Computed values

Al-site Zn at the [1-10] symmetric tilt Σ3 (111) grain boundary in CsCl-type RhAl, area per solute atom of 0.61 nm² | DFT (r2SCAN) (remark: not checked against measurements) | solute binding energy at the most stable site relative to a substitutional site in bulk RhAl, negative if bound -0.12 eV